Calculations on Fe4Pd5Ag (P4/mmm) with r²SCAN yield an electronic DOS at the Fermi energy of 0.66 per eV per atom.

Calculations on LaY3B24 (Cmmm) with r²SCAN yield an electronic DOS at the Fermi energy of 0.10 per eV per atom.

Calculations on Y2AgIn (Fm-3m) with r²SCAN yield an electronic DOS at the Fermi energy of 0.60 per eV per atom.

With r²SCAN, we obtain for La2BeSiN (P21/m) an electronic DOS at the Fermi energy of 0.54 per eV per atom.

With r²SCAN, we obtain for Ni2ZnAl (P4/mmm) an electronic DOS at the Fermi energy of 0.48 per eV per atom.

With r²SCAN, we obtain for HfTi2Rh5 (Pbam) an electronic DOS at the Fermi energy of 0.46 per eV per atom.

Calculations on Ni3Pt2Ga8 (Cmmm) with r²SCAN yield an electronic DOS at the Fermi energy of 0.37 per eV per atom.

With r2SCAN+rVV10, we obtain for Ta2IrTe6 (C2/m) an electronic DOS at the Fermi energy of 0.44 per eV per atom.

With r2SCAN+rVV10, we obtain for Ni5Ga2Te4 (P-3m1) an electronic DOS at the Fermi energy of 0.50 per eV per atom.

Calculations on ScGe3 (Pm-3m) with r²SCAN yield an electronic DOS at the Fermi energy of 0.55 per eV per atom.

With r²SCAN, we obtain for NiRhSn2 (Pnnm) an electronic DOS at the Fermi energy of 0.44 per eV per atom.

Calculations on Sc2Nb3Si3 (Amm2) with r²SCAN yield an electronic DOS at the Fermi energy of 0.39 per eV per atom.

Calculations on Fe2Pt (P63/mmc) with r²SCAN yield an electronic DOS at the Fermi energy of 0.51 per eV per atom.

With r²SCAN, we obtain for La4Rh7Bi6 (Im-3m) an electronic DOS at the Fermi energy of 0.61 per eV per atom.

With r²SCAN, we obtain for VMnGa (P63/mmc) an electronic DOS at the Fermi energy of 0.57 per eV per atom.

With r²SCAN, we obtain for Nb4Ga2N (Pbam) an electronic DOS at the Fermi energy of 0.42 per eV per atom.